{"formula": "InSe", "case": "sheet", "xc": "PBEsol", "ionization potential [eV]": 6.00}
{"formula": "Sc₄YBN₆", "sg": "P3m1", "xc": "HSE03", "calculated minimum direct band gap [eV]": 2.371}
{"formula": "tantalum tungsten sulfide (Ta₂WS₆)", "sg": "Cm", "case": "(001) biaxial strain, ε = +2.25%", "xc": "PBE+D3(BJ)", "DOS within ~0.2 eV of EF [states/eV per atom]": 0.550, "strain-induced change in total energy [meV per atom]": 14.53, "mean in-plane normal stress in the tension-positive convention [GPa]": 5.707}
{"formula": "Sn₂GeSiO₈", "sg": "Cmm2", "case": "(010) biaxial strain, ε = -3.6%", "xc": "SevenNet-0 (machine-learned potential)", "cell volume per atom [A^3/atom]": 10.0}